First-principles data

orthorhombic TaTiSi (#69) (constrained to the HfTiSi lattice) was studied in r²SCAN, where its avg. NN distance r$_{NN}$ equals 2.645 Å and its Ta-site bond length averaged over the 15 nearest neighbours equals 3.081 Å.
Within r²SCAN, cubic Ba$_2$AlNbO$_6$ (#225) (-2.4% [111] uniaxial strain) is found to have a cell volume per atom of 12.5 Å³ per atom.